Computed values

Within rev-vdW-DF2//r2SCAN+rVV10, the reaction HfCp(NMe2)3 → C11H22HfN3* + H* (by C-H scission; HfCp(NMe2)3 = (cyclopentadienyl)tris(dimethylamido)hafnium) at a full inhibitor layer of butyl(dimethylamino)dimethylsilane (bound by SiMe2(nBu)(NMe2) → SiC8H20N* + ½ H2; 1.9 per nm²) on bare Ru(0001) (1.57 nm² cell) (remark: not checked against measurements; a product has no bond to the surface, and might desorb; the inhibitors move aside, over an unknown barrier) is found to have an energy change of reaction from isolated reactants to adsorbed products of 0.08 eV.

Within transition-state theory on r2SCAN+rVV10, H2O adsorbed on a full inhibitor layer of butylphosphonic acid (bound by BuPO3H2 → PC4H10O3* + ½ H2; 5.4 per nm²) on clean (0001) facet of Co (A = 1.47 nm², P = 10 Pa) (remark: this method missed its lab check on layers' densities and losses) is found to have a log10 of the equilibrium fractional coverage by the intact molecule at 250 °C, ignoring reactions of -10.8.

The reaction MoO2Cl2 → MoO2Cl* + Cl* at a full inhibitor layer of 3-hexyne (bound by hexyne + H* → C6H11*; 2.8 per nm²) on w-CoO(0001) with a bridging OH density of 5.7 × 10¹⁴ cm⁻² (Co native oxide model) (simulation cell cross-section 1.40 nm²) was studied in optB88-vdW//r2SCAN+rVV10 (remark: not checked against measurements; from a constrained structure, not a true saddle; the top may be a constrained point on the way into the layer; this method nearly closes the oxide's gap), where its apparent activation energy relative to the separated reactants equals 0.73 eV and its transition-state destabilization by the inhibitor (positive if raised), inhibited minus uninhibited surface at their respective best sites equals 3.01 eV.

Within rev-vdW-DF2//r2SCAN+rVV10, the reaction Ru(C6H6)(chd·H)* + H2 → Ru(chd·H)(H2)* + C6H6 (with the co-reactant's H-H bond parted) on amorphous WO3 with 4.1 OH per nm² (a model of tungsten's native oxide), carrying the product of O-H* + Ru(C6H6)(chd) → O-Ru(C6H6)(chd·H)* (1.46 nm² cell) (remark: not checked against measurements; one patch of a glass that a learned potential made) is found to have a ΔE_rxn (separated reactants → separated products) of 0.15 eV.

Mo(CO)6 adsorbed on a full inhibitor layer of butanoic acid (bound by nPrCOOH → C4H7O2* + ½ H2; 5.6 per nm²) on pristine TiN(100) (simulation cell cross-section 1.78 nm²) was studied in optB88-vdW//r2SCAN+rVV10 (remark: not checked against measurements), where its adsorption energy of the intact molecule, negative when bound equals -0.61 eV.

Within HSE06-D3(BJ)//r2SCAN+rVV10, the reaction C4H9S* → C4H8 + S* + H* at a full inhibitor layer of butanethiol (bound by BuSH + NH2* → C4H9S* + NH3; 3.8 per nm²) on aminated m-HfO2(001) with 3.8 bridging NH2/nm² and 3.8 bridging OH/nm² (simulation cell cross-section 1.06 nm²) (remark: r2SCAN+rVV10 missed its lab check on layers' densities and losses; a higher saddle may lie on the way; other bonds change too; the slab has a lower form) is found to have an energy barrier of 3.14 eV.

Within transition-state theory on optB88-vdW//r2SCAN+rVV10, the reaction Hf(NMe2)4 → C8H23HfN4* + H* (by C-H scission; Hf(NMe2)4 = tetrakis(dimethylamido)hafnium) at a full inhibitor layer of (dimethylamino)dimethyl(octyl)silane (bound by SiMe2(nOct)(NMe2) → SiC11H26N* + CH3*; 1.3 per nm²), less one molecule per cell, on clean (110) facet of W (A = 1.48 nm², P = 10 Pa) (remark: not checked against measurements; with estimated vibrations) is found to have an Arrhenius activation energy of the surface reaction starting from the adsorbed state at 250 °C of 0.43 eV, a log10 of the surface reaction rate constant relative to the adsorbed state, k in s⁻¹, T = 250 °C of 4.3, a log10(k_rev/s⁻¹) at 250 °C of -4.2 and a decadic logarithm of the reaction probability per incident molecule at 250 °C of -3.1.

The reaction O-[C4H12NSi]* + Hf(NMe2)4 → O-Hf(NMe2)3* + [C4H12NSi]NMe2 (Hf(NMe2)4 = tetrakis(dimethylamido)hafnium) at a full inhibitor layer of bis(dimethylamino)dimethylsilane (bound by SiMe2(NMe2)2 + H* → SiC4H12N* + C2H7N; 1.9 per nm²) on model Ru native oxide: disordered RuO2 overlayer on Ru(0001), 3.8 OH per nm² (A = 1.57 nm², P = 10 Pa) was studied in transition-state theory on rev-vdW-DF2//r2SCAN+rVV10 (remark: not checked against measurements; from a constrained structure, not a true saddle; its electronic state is in doubt; one patch of a glass that a learned potential made; with estimated vibrations), where its log10 of the surface reaction rate constant relative to the adsorbed state, k in s⁻¹, T = 250 °C equals 0.4.